Formula & Space group & Method & Remark & Enthalpy of mixing ΔH_mix from the P-62m end members Sc₃Pt₂Ag₃ and Hf₃Pt₂Ag₃ [meV per atom] \\
\hline
HfSc2Pt2Ag3 & Amm2 & rev-vdW-DF2 & doubtful: it includes the strain energy of another functional's geometry & -3.926 \\